DFT results

Compound, Symmetry, Method, ΔH_f [eV atom⁻¹]
tetragonal Al2Cu2P4Se4Si3, "P-4, tetragonal", HSE06, -0.51